First-principles data

compound	space group	system	functional	remark	result	experiment
In2AgNaO4	P63/mmc	-	r2SCAN	-	E_f -1.6 eV/atom	-
ZrScH6	Pm-3	-	r2SCAN	-	magnetic moment per atom 0.0 μB/atom	-
NiBa3O4	P42/mmc	-	HSE06	-	maximum phonon frequency ω_max at Γ (HSE06, no NAC) 551 cm^-1; Raman scattering efficiency of the strongest peak above 50 cm⁻¹ (HSE06) 118.9 10⁻⁹ per cm and steradian; sum of HSE06 scattering efficiencies of all Raman peaks above 50 cm⁻¹ excluding longitudinal optical phonons 202.5 10⁻⁹ per cm and steradian; area of the dominant Raman line normalised to that of the whole spectrum, from the HSE06 hybrid functional 59 %; position of the strongest Raman peak (HSE06) 514 cm^-1	-
KSbO5H4	P4/m	-	r2SCAN	-	conduction-band density of states effective mass 0.42 m0; density of states effective mass of holes m_dh 13.34 m0; closest approach in energy of the next band to the lowest conduction band in the vicinity of the CBM 2.39 eV; minimum directional electron effective mass 0.42 m0; largest principal value of the conduction-band effective mass tensor 0.44 m0; absolute CBM offset between spin channels 0.00 eV	-
cupric oxide	Pm-3m	-	r²SCAN+U	-	E_f -0.4 eV/atom	CuO (C2/c): formation enthalpy = -157 kJ/mol (298 K)
YSbS3	Pnma	-	r²SCAN with the gap of HSE06, with independent particles	-	n_max at 1310 nm 3.15	-
CaGe2O5	Pbam	-	r2SCAN	-	calculated electronic band gap 3.8 eV	-
Zn5(CN2)4(OH)F	Imm2	-	r²SCAN+rVV10	-	E_f -0.5 eV/atom	-
Y3ScO6	Ia-3	-	r²SCAN0	-	magnetic moment per atom 0.0 μB/atom	-
SbAsSe3	R3m	-	evGW0 from r²SCAN	-	evGW0 direct band gap 0.67 eV	-
MgSnVO3F3	Pca21	-	HSE06	-	κ-weighted median phonon MFP (HSE06, BTE, 300 K) 37.1 nm; four-phonon scattering fraction for heat-carrying phonons at 300 K (BTE, HSE06) 3.2 %	-
Pd5SnSi	P4/mmm	-	r2SCAN	-	ratio of the second-largest to the largest principal plasma energy 0.95; solar absorptivity of a planar surface 35 %; visible light transmittance of a film 10 nm thick 22 %; LSPR quality factor −ε′/ε″ (λ = 300 nm) 0.17; reflectance at 300 nm 39 %; polarised reflectance contrast ΔR at 300 nm 4 points	-
Al4GeSiTe2	I-42m	-	r²SCAN+rVV10	-	magnetic moment per atom 0.0 μB/atom	-
TaFeAs	F-43m	-	r2SCAN	-	bulk modulus K 213 GPa	-
LiGaGeSi4As2	P3m1	-	r²SCAN+rVV10	-	crystallographic density D_x 3.66 g/cm3; energy relative to the most stable decomposition products 67 meV per atom; cohesive energy E_c 3.97 eV/atom	-
Sn9Ag6GeP12	I-4	temperature: 900, bands: hse06, carriers: electrons, doping: 19	strained cells' levels (r²SCAN, without spin-orbit coupling)	-	CBM deformation potential E_def 1.9 eV	-
IrW2B6	Cmcm	-	r2SCAN	-	magnetic moment per atom 0.0 μB/atom	-
YAl3B3O12H3	R3	wavelength: 1064	crystal optics for second-harmonic generation (r²SCAN+rVV10's bands, shifted to HSE06's gap)	-	Poynting-vector walk-off ρ (optimal PM direction, λ = 1064 nm) 2.0 deg; 1064 nm birefringence 0.061; shortest wavelength generated by phase-matched frequency doubling 242 nm	-
Tl2SiTe4	P21/c	-	r²SCAN+rVV10	-	mean atomic volume 34 Å³ per atom	-
MoVHf	Imma	(031) surface plane	r2SCAN	-	WF 3.6 eV	-
ZnCdHg2Se4	I-4	-	HSE06	-	calculated electronic band gap 0.8 eV	-
MgCrVP2O8F2	P-1	-	Boltzmann equation in the hybrid HSE06	without scattering by spins	κ_ph anisotropy ratio (max/min, 300 K, HSE06-BTE) 1.91; lowest directional lattice thermal conductivity at 300 K from the Boltzmann transport equation with HSE06 6.19 W/m·K; direction-averaged lattice thermal conductivity κ_lat at 300 K from the HSE06 phonon BTE 8.70 W/m·K	-
TaTiC2	P4/mmm	-	r2SCAN	-	magnetic moment per atom 0.0 μB/atom	-
Ti2La3LiO9	P21/c	-	HSE06	-	magnetic moment per atom 0.0 μB/atom	-